{"formula": "IGZO", "sg": "P2/m, monoclinic", "case": "hafnium–vacancy defect pair (HfIn–VIn), Ga and Zn ordered in rows, charge -1, spin 1/2, on the In site with 6 O at a mean 2.19 Å and the In site with 6 O at a mean 2.19 Å, about C1 symmetry, nucleus: In with 6 O at 2.14 to 2.22 Å, 5.07 Å from the atom with the most spin", "xc": "PBEsol on HSE06 geometries", "net spin on the atom (in its Voronoi cell) [electrons]": 0.000}
{"formula": "a free-standing (001) film of 12 cation layers cut from polar orthorhombic (Pca21) ZrO2", "case": "polar axis c, with 2 H2O taken up on each face and 1 × (H⁺ taken off on the positive face and H⁺ added on the negative face) per 27 Å² cell", "xc": "one-shot HSE06 on r2SCAN+rVV10 orbitals and geometries", "remark": "not checked against measurements; sensitive to the arrangement of H; the k-mesh can miss a band edge", "ionisation energy (polarization's positive face) [eV]": 6.81, "ionisation energy (polarization's negative face) [eV]": 5.87, "electron affinity (polarization's positive face) [eV]": 1.66, "electron affinity (polarization's negative face) [eV]": 0.72, "calculated band gap (counting any surface states) [eV]": 5.14}
{"formula": "α-alumina", "sg": "R-3c, rhombohedral", "case": "nitrogen–nitrogen defect pair (NO–NO), charge +1, spin 1/2, about C1 symmetry, nucleus: Al with 4 O at 1.76 to 2.22 Å and 2 N at 1.86 to 2.05 Å, 2.05 Å from the atom with the most spin", "xc": "HSE06 hybrid DFT", "net spin on the atom (in its Voronoi cell) [electrons]": 0.024, "net s spin on the atom (in its PAW sphere) [electrons]": -0.002, "net p spin on the atom (in its PAW sphere) [electrons]": 0.005, "net d spin on the atom (in its PAW sphere) [electrons]": 0.012}
{"formula": "quartz (silica)", "sg": "P3₂21, trigonal", "case": "sulfur–vacancy defect pair (SO–VSi), charge +2, atom: S with 3 O at 1.54 to 1.57 Å, part of the defect", "xc": "r2SCAN ΔSCF", "remark": "such values missed their lab check, which had only other elements; an unsure alignment", "core-level S 2p binding-energy shift (relative to S on O's site at charge 0) [eV]": 8.43, "initial-state part of the S 2p shift (relative to S on O's site at charge 0) [eV]": 7.94}
{"formula": "zinc-blende gallium phosphide", "case": "tin replacing phosphorus (SnP), net charge -1 per defect, number density 1 x 10^20/cm^3, scattering by free charge carriers excluded", "xc": "r2SCAN + T-matrix and Boltzmann transport", "remark": "this method missed its lab check on dopants that give free carriers; the defect's scattering is probably a little low", "lattice thermal conductivity at 200 K [W/(m K)]": 56.4, "lattice thermal conductivity at 400 K [W/(m K)]": 30.4, "lattice thermal conductivity at 600 K [W/(m K)]": 21.4}
{"formula": "gaseous TiF2Cl", "case": "name: chlorodifluorotitanium", "xc": "r2SCAN-D4//ωB97X-D3(BJ)", "vertical ionization energy [eV]": 9.21}
{"formula": "reaction cyclo[CH₂CH₂CH₂CH₂CHCH]* → cyclo[CH₂CH₂CH₂CHCHCH]* + H* on Al-terminated RuAl(100)", "xc": "RPBE//rev-vdW-DF2", "remark": "not checked against measurements", "reaction energy (each species adsorbed separately) [eV]": -0.03}
{"formula": "NbZn₂ Laves phase", "xc": "rev-vdW-DF2", "shortest Nb-Nb distance [Å]": 2.944, "shortest Nb-Zn distance [Å]": 2.916, "shortest Zn-Zn distance [Å]": 2.423}
{"formula": "dissociation of Ni(cyclo[C(CHCH₃)CHCHCHCH])* into Ni* and cyclo[C(CHCH₃)CHCHCHCH]* on the Si-terminated NiSi₂(111) surface", "xc": "rev-vdW-DF2", "remark": "this method puts whole depositions too far uphill; a bond is so stretched that an adsorbate may be little more than its pieces", "reaction energy (each species adsorbed separately) [eV]": 0.05}
{"formula": "platinum silicide", "sg": "Pnma, orthorhombic", "case": "freestanding (010) thin film (t = 0.18 nm), 1-atomic-layer slab, [100] transport direction, 300 K", "xc": "PBEsol on rescaled r2SCAN geometries", "remark": "not checked against measurements; as cut, the layer is separate chains rather than a bonded sheet; partly reconstructed from the ideal cut; very sensitive to the Fermi level", "ballistic conductance per width (Fermi level shifted by -0.2 eV) [G₀/nm]": 1.70, "ballistic conductance per width (Fermi level shifted by -0.1 eV) [G₀/nm]": 1.35, "ballistic conductance per width (Fermi level shifted by +0.1 eV) [G₀/nm]": 0.672, "ballistic conductance per width (Fermi level shifted by +0.2 eV) [G₀/nm]": 0.853}
{"formula": "Al(CH₃)₃ on Al/Ni-terminated NiAl(110) with preadsorbed acac (2.4 nm⁻²)", "case": "1.64 nm² cell, acac: acetylacetonate", "xc": "rev-vdW-DF2", "net Bader charge on the adsorbate [e]": -0.17, "work function change on adsorption [eV]": 0.08, "highest harmonic wavenumber of the adsorbate [cm-1]": 3031}
{"formula": "silicon", "sg": "Fd-3m, cubic", "case": "primary knock-on silicon atom, primary knock-on atom with 4 bonds to Si, given 14.3 eV of kinetic energy along [-0.6 1 -0.49], 18° from head-on with a bonded neighbor, aimed 0.7 Å wide of the Si atom 2.2 Å ahead, one 144-atom simulation at 0 K", "xc": "r2SCAN molecular dynamics", "kinetic energy of the struck atom (at 37.55 fs) [eV]": 0.20, "kinetic energy of the struck atom (at 55.81 fs) [eV]": 0.40}
{"formula": "bare CoSi₂(111) slab whose topmost trilayer is Si–Co–Si", "case": "N atom (bonded to 2 C and Si, and to Si of the surface; one of 2 alike) of intact adsorbed SiH(NMe2)3, adsorbed at an areal density of 0.91/nm²", "xc": "PBEsol ΔSCF on r2SCAN+rVV10 geometries", "remark": "not checked against measurements; at best metastable, as a reacted form is lower; the hole is probably overscreened in this small cell", "core-level N 1s binding-energy shift (relative to N bonded to 2 C and Si in gaseous SiH(NMe2)3, after adding the adsorbate-free surface's work function) [eV]": 1.54}
{"formula": "unsupported 6-cation-layer HfO₂ (001) slab cleaved from the tetragonal P42/nmc phase", "case": "indexed with a = 3.6 Å, b = 3.6 Å, c = 5.2 Å, (1×2) surface cell, unpassivated", "xc": "r2SCAN+rVV10", "remark": "not checked against measurements; it may have no barrier to the lower form; only metastable; the k-mesh can miss a band edge", "ionisation energy (mean of both faces) [eV]": 7.68, "electron affinity (mean of both faces) [eV]": 3.48, "calculated band gap (counting any surface states) [eV]": 4.21}
{"formula": "gas-phase dissociative electron attachment e⁻ + ZnH(NEtMe) → ZnH + NEtMe⁻", "xc": "B2GP-PLYP-D3(BJ)//ωB97X-D3(BJ)", "remark": "not checked against measurements", "thermochemical threshold energy at 0 K [eV]": 2.47}
{"formula": "amorphous In-Zn oxide (In:Zn = 1:1)", "case": "O atom (bonded to 1 In and 2 Zn; 3.40 Å from the defect) at an O vacancy holding one H (charge +1; as H on metal; the missing O was bonded to 3 In and 1 Zn; nearest metals In at 2.0 Å, In at 2.3 Å, In at 2.5 Å, Zn at 2.6 Å and Zn at 2.6 Å)", "xc": "LAK on r2SCAN geometries", "remark": "such values missed their lab check; a learned potential made the glass", "quadrupole coupling C_Q of ¹⁷O [MHz]": 2.84}
{"formula": "ruthenium", "sg": "P6₃/mmc, hexagonal", "case": "Se_Ru at the unstable stacking fault along the 1/3[1-100] slip path on (0001)", "xc": "PBEsol on r2SCAN geometries", "remark": "not checked against measurements; the reference site may not be converged", "segregation energy (on the site nearest the fault plane, negative if bound) [eV]": -0.830}
{"formula": "bulk Si (Fd-3m) containing Sb_Si defects at a site fraction of 0.781% (3.9×10²⁰ cm⁻³)", "case": "periodic dopants in the neutral charge state, lattice vectors of the r2SCAN-relaxed undoped host, spin-orbit effects omitted", "xc": "HSE06 on r2SCAN geometries", "remark": "this method missed its lab check", "calculated change in the band gap (undoped host with as many electrons in jellium) [eV]": -0.014, "optical effective mass (undoped host with as many electrons in jellium) [m_e]": 0.332, "unscreened plasma energy (undoped host with as many electrons in jellium) [eV]": 1.27}
{"formula": "Mg at the Σ11 (113)[1-10] symmetric tilt grain boundary of fcc Rh", "case": "one segregated atom for every 0.84 nm² of boundary", "xc": "DFT (PBEsol)", "remark": "only its sign in r2SCAN was checked against measurements", "Rice-Wang change in the work of separation per solute atom (negative if embrittling) (solute at its most stable site on either fracture surface) [eV]": -0.91}
{"formula": "OH on P's site in free-standing monolayer phosphorene", "xc": "HSE06 hybrid DFT", "remark": "the carrier is lower when delocalised; such values missed their lab check", "transition level above valence band (0/-1) [eV]": 2.15, "transition level below conduction band (0/-1) [eV]": -0.55, "transition level relative to the vacuum level (0/-1) [eV]": -3.31}
{"formula": "V_O–S complex near the a-HfO₂/a-In₂O₃ interface", "case": "in the amorphous In₂O₃, 0.6 Å away from interface 1", "xc": "HSE06 hybrid DFT", "remark": "one site in one model; the glass itself may hold the carrier; includes a wider rearrangement of the stack; this method missed its lab check", "transition level above valence band of amorphous In2O3 (+2/0) [eV]": 1.90}
{"formula": "hydrogenated amorphous silicon carbide (SiC:H) with 42% H (modelled as Si40C44H60)", "case": "reaction Si-CH3 + NH3 → Si-NH2 + CH4 of one molecule with one Si-CH3 bond, at one 1.89 Å bond picked as typical, with the attacked Si bonded to 4 C, and the leaving C to 3 H and 1 Si at angles of 104°, 109° and 122° to the bond", "xc": "r2SCAN+rVV10", "remark": "this method missed its lab check on reaction energies; the glass is a bond-switching model", "reaction energy (from the free gas and the empty glass, with the by-product removed to the gas, negative if favourable) [eV]": -0.76}
{"formula": "the gas-phase ligand exchange SiH2Cl2 + Al(N(CH3)2)3 → SiHCl2N(CH3)2 + AlH(N(CH3)2)2", "xc": "PW6B95-D3(BJ)//ωB97X-D3(BJ)", "remark": "not checked against measurements; a lower saddle may exist", "transition-state enthalpy at 298 K (relative to the separated reactants, singlet path, step 2 of 2) [kJ/mol]": -20.9}
{"formula": "Bi5 cluster adsorbed on monolayer MoS₂", "case": "without surface reaction", "xc": "rev-vdW-DF2", "remark": "the same calculation in r2SCAN+rVV10 missed its lab check", "energy of the heaped or upright form less the flat-lying form [eV]": -0.87}
{"formula": "aqueous half-reaction [SnF2(OH)2(H2O)2] + 2 H⁺ + 2 e⁻ ⇌ [SnF2(H2O)] + 3 H2O", "xc": "r2SCAN-D4/SMD//B3LYP-D4 with 12 explicit outer waters", "remark": "the method's mean absolute error on like measurements is 0.30 V", "standard reduction potential vs SHE [V]": 0.09}
{"formula": "C15 CaPt2", "sg": "Fd-3m", "case": "r2SCAN structure", "xc": "PBEsol + Boltzmann transport with a constant mean free path", "remark": "not checked against measurements", "transverse orbital magnetoresistance Δρ/ρ (averaged over three axes, with field times mean free path at 100 T nm) [%]": 2.0, "transverse orbital magnetoresistance Δρ/ρ (averaged over three axes, with field times mean free path at 1000 T nm) [%]": 51, "longitudinal orbital magnetoresistance Δρ/ρ (averaged over three axes, with field times mean free path at 100 T nm) [%]": 1.3, "longitudinal orbital magnetoresistance Δρ/ρ (averaged over three axes, with field times mean free path at 1000 T nm) [%]": 25}
{"formula": "Cu", "sg": "Fm-3m", "case": "free-standing 0.88 nm thick (110) film, 7 atomic layers", "xc": "PBEsol on rescaled r2SCAN geometries", "remark": "not checked against measurements", "excess energy over the bulk crystal (0 K) [eV/atom]": 0.300, "excess energy per nominal surface area (0 K) [J/m²]": 1.88}
{"formula": "Ru2Si", "sg": "Pnma", "case": "Si vacancy", "xc": "RPBE + transition-state theory with r2SCAN vibrations", "remark": "the same calculation in r2SCAN missed its lab check on diffusion in compounds; its lowest form is Ru vacancy plus Ru on Si's site", "log10 of the defect's own diffusion coefficient in cm²/s at 300 °C (along a)": -22.9}
{"formula": "amorphous Si₂N₂O surface terminated with 1.7 NH₂, 3.4 OH and 3.4 NH groups per nm²", "case": "reaction O-H* + Hf(NEtMe)4 → O-Hf(NEtMe)3* + HNEtMe (Hf(NEtMe)4 = tetrakis(ethylmethylamido)hafnium), lateral cell area 1.18 nm², under 10 Pa of gas", "xc": "transition-state theory on ωB97M-V//r2SCAN+rVV10", "remark": "r2SCAN+rVV10 missed its lab check on sticking probabilities; an upper limit; crowded by its periodic images; its edge-sharing tetrahedra may be unusually reactive; no saddle was found; one patch of a glass that a learned potential made; the slab has a lower form", "log10 of the net rate per site in s⁻¹, ignoring competing reactions (150 °C)": 4.1, "log10 of the net rate per site in s⁻¹, ignoring competing reactions (250 °C)": 4.1, "log10 of the net rate per site in s⁻¹, ignoring competing reactions (350 °C)": 4.0, "log10 of the net rate per site in s⁻¹, ignoring competing reactions (450 °C)": 4.0}
{"formula": "S substituting for Si at the coincidence interface of tetragonal MoSi2(110) with two sheets of graphene", "case": "one solute atom per 0.71 nm², matched at 4:13 surface cells, rotated by 13.9°, graphene strained by 2.1% and 1.8%", "xc": "r2SCAN+rVV10", "remark": "not checked against measurements; an idealized interface, with no sites tried inside the graphene; the solute relaxes over 1 Å off that site", "segregation energy from a substitutional site in bulk MoSi2 (negative if bound) (most stable site) [eV]": -2.02}
{"formula": "lone Ru adatom on the Ge-alloyed W(110) surface, with Ge in 25% of top-layer sites", "xc": "transition-state theory on PBEsol with r2SCAN+rVV10's prefactor", "remark": "not checked against measurements; the added element's arrangement is assumed; the prefactor is assumed, and may be tenfold off", "rate per path of exchange with a surface atom (25 °C) [s⁻¹]": 4.7e+08, "rate per path of exchange with a surface atom (100 °C) [s⁻¹]": 2.5e+09, "rate per path of exchange with a surface atom (250 °C) [s⁻¹]": 1.7e+10, "rate per path of exchange with a surface atom (400 °C) [s⁻¹]": 4.9e+10}
{"formula": "gas-phase dissociative electron attachment e⁻ + SnMe3F → SnMe2F⁻ + CH3", "xc": "PBE0-D3(BJ)//ωB97X-D3(BJ)", "remark": "not checked against measurements", "thermochemical threshold energy at 0 K [eV]": 0.86}